DFT results

initially bare tetragonal SrTiO3(001), TiO2-ended, after replacing 14.9 O per nm² by S, cell area 1.21 nm² by r²SCAN+rVV10 (remark: a rebuilt layer, which a real surface needn't reach) => ΔE_vac vs. the unmodified surface (referenced to the potential deep in the slab) 1.27 eV